DD-RSH-CAM run on ordered In0.25Al0.75As [P-43m, no. 215], Si interstitial, an ordered alloy (remark: a lower state may be missing; this method missed its lab check) finished: transition level above valence band (+2/0) = 1.09 eV, transition level below conduction band (+2/0) = 1.17 eV
r²SCAN run on ZnTe (F-43m) with Ga on 3.12% of the Zn sites (5.6×10²⁰ cm⁻³), periodic array of neutral dopants, at the undoped r2SCAN+rVV10 lattice (remark: not checked against measurements) finished: mean linear lattice strain if the cell were freed = 0.212 %, linear lattice strain per dopant density = 3.81 Å³, computed change in the band gap from the dopants' lattice strain alone = -0.033 eV
PW6B95-D3(BJ)//ωB97X-D3(BJ) run on gas-phase proton-transfer reaction SiBr4 + CH3C(O)OH → SiBr3OC(CH3)(O) + HBr finished: reaction enthalpy at 298 K = -2.5 kJ/mol
HSE06 run on diamond-cubic Ge, complex formed by a substitutional Al dopant and a substitutional N dopant, in its lowest form at each charge finished: change in formation energy at a hydrostatic volume change of -1.5% (charge 0) = -188 meV, change in formation energy at a hydrostatic volume change of +1.5% (charge 0) = 178 meV, change in formation energy at -2% biaxial strain in the (001) plane in the most favourable orientation (charge 0) = -347 meV, change in formation energy at +2% biaxial strain in the (001) plane in the most favourable orientation (charge 0) = 290 meV, change in formation energy at -1% strain under uniaxial stress along [110] in the most favourable orientation (charge 0) = -84 meV, change in formation energy at +1% strain under uniaxial stress along [110] in the most favourable orientation (charge 0) = 71 meV
HSE06 ΔSCF on r²SCAN geometries run on diamond (C), complex formed by a substitutional Be dopant and a H interstitial, charge -1, atom: Be with 1 H at 1.22 Å and 4 C at 1.59 to 1.87 Å, part of the defect (remark: such values missed their lab check, which had only other elements; one k-point can split like atoms by about 0.3 eV) finished: core-level Be 1s binding-energy shift (relative to Be on C's site at charge -2) = 2.69 eV
r²SCAN with semicore states run on In-Zn-O in the amorphous phase (In:Zn at. ratio 5:1), In atom (bonded to 6 O at 2.14 to 2.46 Å), defect-free, quenched sample 4 (remark: such values missed their lab check, which had only other elements; a learned potential made the glass) finished: quadrupole coupling C_Q of ¹¹⁵In = -80 MHz
r²SCAN run on an N vacancy with added F near the interface of Si3N4 on the polar faces of GaN, 1.2 Å into the amorphous Si3N4 from interface 1, the Ga face, (0001), of GaN against Si3N4 (remark: one site in one model; not checked against measurements) finished: binding energy (positive if bound) relative to a free F atom (charge +2 before and after) = 6.71 eV, binding energy (positive if bound) relative to a free F atom (charge +1 before and after) = 4.74 eV, binding energy (positive if bound) relative to a free F atom (charge 0 before and after) = 5.41 eV, binding energy (positive if bound) relative to a free F atom (Fermi level at the VBM of GaN) = 6.21 eV, binding energy (positive if bound) relative to a free F atom (Fermi level at mid-gap of GaN) = 5.52 eV, binding energy (positive if bound) relative to a free F atom (Fermi level at the CBM of GaN) = 5.35 eV
HSE06 on r²SCAN+rVV10 geometries run on yttrium and tantalum co-doped HfO2, monoclinic P21/c polymorph, 6.25% and 6.25% of cation sites respectively, clamped to the polar phase's (001) plane at 0% biaxial strain, in its own lowest orientation, one quasi-random Hf28Y2Ta2O64 cell (remark: not checked against measurements) finished: highest filled level relative to the polar Pca21 film's (aligned at the anions) = -0.05 eV, lowest empty level relative to the polar Pca21 film's (aligned at the anions) = -0.11 eV